Simulation summary

At the r2SCAN+rVV10 level, Cs2CdSnTe4 [I-42m] shows a magnetic moment per atom of 0.00 μ_B/atom.

At the DFT (r2SCAN) level, La2AgSi3 [Fmmm] shows a magnetic moment per atom of 0.00 μ_B/atom.